a shorted capacitor of tetragonal (P4mm) PbTiO3 (001) between SrO-ended SrVO3(001) electrodes, 17 cation planes thick, ending in TiO2, cubic perovskite SrVO3 strained to fit the film, abrupt single-domain model | PBEsol on r2SCAN+rVV10 geometries (remark: the same calculation in HSE06 missed its lab check; sensitive to spin; carriers spilled into the film in r2SCAN+rVV10, so barriers and fields reflect a pinned band edge, not the interface) | E_C − E_F at the interface that the polarisation points away from 0.68 eV | electron barrier height for polarization directed toward the interface -0.49 eV | Schottky barrier for holes Φ_Bp (P away from the contact) 0.94 eV | hole SBH at the interface on the head side of the polarization vector 2.11 eV
a vacancy of O at the 180° domain wall on (100) in polar orthorhombic (Pca21) ZrO2, with the tetragonal pattern reversed and the polar layers in register, charge 0, defect at (0.25, 0.75, 0.25) of the non-polar parent's cell, 3-fold O site, one defect per 51 Å² of wall | HSE06 on r2SCAN+rVV10 geometries (remark: not checked against measurements) | magnitude of ΔE between the domains on either side of the wall 0.000 eV
alpha-quartz SiO2 [P3_221, no. 154], point defect Pb_Si, net spin moment: 1 μB for charge -1, 0 μB for charge -2 | HISS (remark: one vibration describes it poorly; such barriers missed their lab check, and real ones can be far lower) | Marcus barrier for hole capture in charge state -2 1.69 eV
(0001)-oriented β-Si3N4 with 6.0 NH2 and 6.0 NH surface species per nm², gain peak (mostly the scissor of NH2 bonded to two Si) in the infrared difference spectrum (after less before, reacting groups only, field normal to the surface, 20 cm-1 line width) of the step N-MoF5* + NH3 → N-MoF4(NH2)* + HF (earlier: MoF6 binds at N-H and loses F as HF; one surface proton had also moved), A_cell = 1.5 nm² | r2SCAN+rVV10 (remark: such values missed their lab check in r2SCAN+rVV10; the product may have lower forms) | harmonic vibrational frequency 1576 1/cm
transition state in the aqueous cleavage of the Ge-H bond of GeH(GeH3)2-H (a cluster model of germanium) by HF with acetic acid, 3 further explicit waters, etchant at 1 mol/L, its parts already together, direct path with no adduct; at this point: Ge-F forms, Ge-H breaks and 5 H transfers | ωB97M-V/SMD//B3LYP-D4 | Ge–H(leaving group) Wiberg bond index 0.44 | partial charge on the central Ge from IAO population analysis 0.41 e | partial charge on the leaving hydrogen from intrinsic atomic orbital analysis -0.24 e | Wiberg index of the developing Ge···F bond 0.29
pristine TiN(100), surface Ti atom (bonded to 5 N, and to N of the adsorbate; 0.2 Å above the adsorbate-free surface's top heavy atom) beside intact adsorbed NH2, θ = 0.86 nm⁻² | RPBE ΔSCF on r2SCAN+rVV10 geometries (remark: its lab check passed, but had no case like this) | Ti 2p3/2 binding energy shift relative to the substrate peak 0.55 eV
Si-Si bond cleavage in Si(SiH3)F2-SiH3 (a cluster model of silicon) by OH⁻ in aqueous solution, associative pathway, 3 additional explicit waters, etchant concentration 1 mol/L | ωB97M-V/SMD//B3LYP-D4 (remark: this method missed its lab check) | relative electronic energy of the product complex (separated reactants set to zero) -240.9 kJ mol⁻¹
the reaction CHC* → CH* + C* on Al-terminated θ-CuAl2(001) | harmonic transition-state theory on RPBE//rev-vdW-DF2 (remark: the surface itself rearranges) | base-10 logarithm of the forward reaction rate constant in s⁻¹ at 200 °C 3.5 | base-10 logarithm of the forward reaction rate constant in s⁻¹ at 300 °C 5.2 | base-10 logarithm of the forward reaction rate constant in s⁻¹ at 400 °C 6.4
Rh–Hg pair (neutral atoms, isolated), lowest state identified, spin-unrestricted SCF | scalar-relativistic r2SCAN | ⟨S²⟩ at 0.4 Å 3.76 | ⟨S²⟩ at 0.45 Å 1.75 | ⟨S²⟩ at 0.5 Å 0.75 | ⟨S²⟩ at 0.6 Å 0.76 | ⟨S²⟩ at 0.7 Å 0.76 | ⟨S²⟩ at 0.8 Å 0.76
Ru (0001), bare, full inhibitor layer of thiophene (bound by thiophene → C4H4S*), grafting density 2.5 molecules/nm², 1.57 nm² simulation cell | r2SCAN+rVV10 (remark: a denser layer of further products may form) | vacuum level relative to the Fermi level, E_vac − E_F 3.76 eV
the aqueous cleavage of the Si-N bond of SiF3-NHSiH3 (a cluster model of silicon nitride) by H2F3⁻, 3 further explicit waters, etchant at 1 mol/L, an alternative to the lowest path found, associative path | PBE0-D3(BJ)/SMD//B3LYP-D4 (remark: this method missed its lab check; ωB97M-V's Si-N barriers are far below those from measured etch rates) | ΔG‡ at 25 °C (maximum rise in G from the reactants or any prior minimum) 36.0 kJ mol⁻¹
free-standing (011) slab of polar orthorhombic (Pca21) Hf0.5Zr0.5O2 with 8 cation layers, polar axis c, Hf and Zr in alternate planes, with 1 × (3 O replaced by 2 N) on each face per 37 Å² cell | LDA on r2SCAN+rVV10 geometries (remark: not checked against measurements; includes the effect of the field from its faces' net charge) | surface excess energy per unit area, averaged over the top and bottom surfaces and referenced to the crystal and free NH3 and H2O at 0 K 3.662 J/m^2 | total energy referenced to the monoclinic (P21/c) bulk crystal and isolated NH3 and H2O at T = 0 K 1114.2 meV per cation
Si adatom layer on the (211) face of iridium, lateral cell area: 1.09 nm² | rev-vdW-DF2 | average formation energy per adsorbed species at 12.8 per square nanometre, relative to SiH4 and H2 in the gas phase -1.34 eV
the reaction CF* → C* + F* on Mo(110) | harmonic transition-state theory on optB88-vdW//rev-vdW-DF2 (remark: the same calculation in rev-vdW-DF2 missed its lab check on barriers) | base-10 logarithm of the forward reaction rate constant in s⁻¹ at 200 °C 6.5 | base-10 logarithm of the forward reaction rate constant in s⁻¹ at 300 °C 7.7 | base-10 logarithm of the forward reaction rate constant in s⁻¹ at 400 °C 8.4 | log10 of the backward rate constant in site⁻¹ s⁻¹ at 300 °C and unit coverages -5.7
gas-phase DEA pathway of Sb(NH2)3 with Sb(NH2)2⁻ as the ionic fragment and NH2 as the neutral fragment | ωB97M-V//ωB97X-D3(BJ) (remark: not checked against measurements) | minimum energy thermochemically required for the reaction at 0 K 1.99 eV
gaseous SnHCl⁺, doublet, rearranged, cation of: chlorohydridotin | ωB97X-D3(BJ) | zero-point vibrational energy (ZPVE) 0.221 eV
amorphous HfO2 film surface with an areal OH density of 6.7/nm², reaction [C4H9S]* + HfCp2Cl2 → Cl* + [C4H9S]Hf(C5H5)2Cl (HfCp2Cl2 = dichlorobis(cyclopentadienyl)hafnium) at a full inhibitor layer of butanethiol (bound by BuSH + OH* → C4H9S* + H2O; 3.3 per nm²), less one molecule per cell,, slab cell with a surface area of 1.19 nm² | r2SCAN+rVV10 (remark: not checked against measurements; in the adsorbed product the ligand only bridges to the surface; one patch of a glass that a learned potential made) | reaction energy from the separated reactants to the adsorbed products -0.32 eV
gaseous In2I6 in the saturated vapor over solid In2I6, molecular crystal, space group P21/c, 2 formula units per primitive cell, hypothetical packing copied from the Ga analogue | rev-vdW-DF2 (remark: this method missed its lab check on differences between like compounds; melting and decomposition are ignored; the real compound may be bridged, and far less volatile; this functional's sublimation energies depend on the pseudopotentials) | gas-phase mole fraction at the 1 Torr saturation temperature 0.42
the reaction 3 Mo(C6H6)2(g) + SiH3N(CH3)2(g) → Mo3Si(s) + 6 C6H6(g) + CH3NCH2(g) + 2 H2(g) | CCSD(T) with measured sublimation enthalpies and rev-vdW-DF2's formation energy of the solid | Δ_rH(298 K) -5.08 eV
L21 Ni2ZnGe, structure optimized with r2SCAN | r2SCAN + Boltzmann transport with a constant relaxation time (remark: this method missed its lab check on Hall coefficients for a constant mean free path) | ordinary R_H at 295 K (low-field limit, negative if electron-like) 0.500 ×10⁻¹⁰ m³/C
(0001) facet of Ti5Si3, Si/Ti-terminated, with adsorbed CH3CH(CH3)O, lateral cell area: 1.44 nm² | rev-vdW-DF2 (remark: not checked against measurements) | mean energy of formation per adspecies at a surface density of 2.1 nm⁻², relative to CH4(g), H2O(g) and H2(g) -0.63 eV
the reaction 2 Ir(acac)3(g) + 9 Al(N(CH3)2)3(g) → Ir2Al9(s) + 15 CH3NCH2(g) + 12 C2H4(g) + 12 HCN(g) + 12 CO(g) + 45/2 H2(g) + 6 CH4(g), acac: acetylacetonate | RPBE//rev-vdW-DF2 (remark: this method missed its lab check, putting depositions too far uphill) | electronic energy change of the reaction, ΔE 45.76 eV | Gibbs free energy of reaction at 200 °C and 1 bar partial pressure of each gas -12.10 eV | Gibbs free energy of reaction at 300 °C and 1 bar partial pressure of each gas -22.29 eV | Gibbs free energy of reaction at 400 °C and 1 bar partial pressure of each gas -32.47 eV
system of two uncharged Te atoms in free space, lowest-lying state found, classical elastic scattering, repulsive part of the interaction, vs. relative kinetic energy | scalar-relativistic PBE0 (remark: not checked against measurements) | transport cross-section σ_tr at E = 100 eV 5.94 Å² | transport cross-section σ_tr at E = 300 eV 3.78 Å² | transport cross-section σ_tr at E = 1000 eV 2.14 Å² | transport cross-section σ_tr at E = 3000 eV 1.14 Å²
gaseous CHF2OCH3⁻, doublet, in loosely held pieces, anion of: difluoromethyl methyl ether | ωB97X-D3(BJ) (remark: the ion is at best metastable) | shortest d(C–H) 1.083 angstrom | shortest d(C–O) 1.235 angstrom | shortest d(C–F) 1.478 angstrom
an interstitial O2 molecule in amorphous In2O3, at a site beside a void where it rests at charge 0 as a triplet O2 molecule, with O bonded to In at 2.50 Å, and O bonded to no metal, Fermi level at the conduction band minimum, against O2 gas | HISS (remark: a learned potential made the glass; not checked against measurements, and a related check on crystals missed; without dispersion; one site in one model) | defect formation energy E^f[X^q] for q = 0 0.90 eV | defect formation energy E^f[X^q] for q = -1 -0.56 eV
antipolar Pbca phase of ZrO2 with 9.38% Ce substitution on the cation sublattice, fully relaxed, single Zr29Ce3O64 SQS | HSE06 on r2SCAN+rVV10 geometries (remark: not checked against measurements) | calculated E_g (counting any defect levels) 4.05 eV
non-crystalline In–Ga–Zn oxide with [In]:[Ga]:[Zn] = 1:2:1, Zn atom (bonded to 5 O; to 4 O without the defect; 3.27 Å from the defect) at an O vacancy (charge +2; the missing O was bonded to 2 Ga and 1 Zn; nearest metals Zn at 2.2 Å, Ga at 2.3 Å, Ga at 2.6 Å, Zn at 3.3 Å and Zn at 3.5 Å) | HSE06 on r2SCAN geometries (remark: such values missed their lab check; a learned potential made the glass) | ⁶⁷Zn quadrupolar coupling constant C_Q 18.1 MHz
a-InZnO (In:Zn = 2:1), H atom (neighbours In at 1.82 Å (which has 5 O), In at 2.28 Å (4 O); nearest O at 2.51 and 2.68 Å) at an O vacancy holding two H (charge 0; as two H on metals; the missing O was bonded to 4 In; nearest metals In at 2.1 Å, In at 2.2 Å, In at 2.7 Å, In at 3.0 Å and In at 3.5 Å) | DFT (r2SCAN) (remark: such values missed their lab check, which had only other elements; a learned potential made the glass; the structure isn't a minimum in HSE06) | ²H QCC (C_Q) 0.049 MHz | EFG tensor asymmetry 0.09
Pca2₁ ZrO2 with Ce on 6.25% of cation sites, the dopants filling neighbouring cation planes one after another along b, stress: 0, cell: Zr30Ce2O64, polarization switching: homogeneous, path: via tetragonal | HSE06 on r2SCAN+rVV10 geometries (remark: not checked against measurements) | polarization reversal barrier 32.6 meV per formula unit
the gas-phase dissociative ionization e⁻ + Ge(hmds) → Ge⁺ + hmds + 2 e⁻, hmds: bis(trimethylsilyl)amido | r2SCAN-D4//ωB97X-D3(BJ) (remark: not checked against measurements) | minimum energy thermochemically required for the reaction at 0 K 11.63 eV
slab of Pca2_1 Hf0.5Zr0.5O2(001) in contact on both sides with the Si face of short-circuited CoSi2(001) electrodes, 10 cation planes thick, ordered alloy, fluorite-type CoSi2 strained to fit the film, abrupt single-domain model, polarization counted from cubic fluorite, planes counted from the interface that the polarization points away from | r2SCAN+rVV10 (remark: not checked against measurements; the electrode is strained by up to 5.1%) | polar cation–anion off-centring along the film normal in cation layer 2 0.29 angstrom | polar cation–anion off-centring along the film normal in cation layer 3 0.29 angstrom | polar cation–anion off-centring along the film normal in cation layer 4 0.29 angstrom | polar cation–anion off-centring along the film normal in cation layer 5 0.29 angstrom | polar cation–anion off-centring along the film normal in cation layer 6 0.29 angstrom | polar cation–anion off-centring along the film normal in cation layer 7 0.29 angstrom
non-crystalline In–Ga–Zn oxide with [In]:[Ga]:[Zn] = 4:2:3, O atom (bonded to 1 In, 2 Ga and 1 Zn at 1.88 to 2.18 Å), undefected host, quenched structure no. 3 | DFT (r2SCAN) (remark: such values missed their lab check; a learned potential made the glass) | C_Q(¹⁷O) 2.92 MHz | EFG tensor asymmetry 0.20